DFT results

1. monoclinic In₂GaAl₃P₆ (Pm), neutral missing aluminum atom (site 1 of 3), 24-site supercell: hybrid DFT (HSE06) calculated maximum gap around the Fermi energy 1.221 eV, calculated E_LUMO − E_HOMO 0.000 eV, net spin magnetic moment per cell 1 μ_B, maximum local spin moment 0.443 μ_B
2. orthorhombic ScSn₂Ge (Cmcm): PET-MAD-S 1.6 (machine-learned potential) arithmetic mean of the Voigt and Reuss shear moduli 31.71 GPa, polycrystalline Young's modulus (Hill) 80.99 GPa, frequency of the highest optical mode at Γ in the computed cell 211.8 cm^-1, Poisson's ratio (Voigt–Reuss–Hill average) 0.277, longitudinal wave velocity of the polycrystalline aggregate 4.047 km s⁻¹, transverse sound velocity vt of the polycrystalline aggregate 2.248 km s⁻¹
3. CsNa2F3 (Immm), (010) surface, 6.9 Å film: r²SCAN+SOC calculated energy gap 5.56 eV
4. monoclinic Co₃Ir₃Cu₂Al₆ (Pm): DFT-PBEsol V/N 13.1 Å³/atom